Calculated properties

HfFe3PtNi [Pmm2], at 2.5 GPa by PBEsol => volume 13.1 Å³ per atom